Crystal  Symmetry  System  Theory  Remark  Result
LaNiZnSi  Cmmm  -  PBE  -  average DOS within approximately ±0.2 eV of the Fermi level 0.778 states/eV per atom; VRH shear modulus G 38.19 GPa; Young's modulus (Voigt–Reuss–Hill average) 100.4 GPa
ordered Sc0.75In0.25N  Cmmm  Ge incorporated on the N sublattice (next to 2 In and 4 Sc), 1 in 16  SevenNet-0 (machine-learned potential)  -  energy of substitution 5.2 eV
NiSb2O4  P42/mbc  neutral O interstitial, 28-atom cell  PBE  not the ground state  total spin moment per cell 8 μB; largest atomic spin magnetic moment 1.553 μB
ordered GaTe0.25Se0.75  P3m1  neutral Ga-on-Te antisite, 32-atom cell  vdW-DF  -  theoretical HOMO-LUMO energy gap ΔE_HL 0.000 eV